ordered Cd0.5Zn0.5Se in Cm, biaxial ε∥ = -2.4%, (001) plane / DFT-PBEsol / directionally averaged hole effective mass (harmonic mean) 0.221 m_e / E(ε) − E(0) 7.558 meV per atom / mean in-plane normal stress in the tension-positive convention -1.923 GPa
Pt3Fe3Co2 in P-4m2 / DFT-PBEsol / heat of formation -0.1 eV/atom